* ZnGa2SnN4 (Pm): SOGGA11 lowest q = 0 optical phonon frequency ν_opt (minus sign if imaginary) 104.6 cm^-1
* monoclinic LuAg5 (No. 12): PBEsol lowest q = 0 optical phonon frequency ν_opt (minus sign if imaginary) 72.54 cm^-1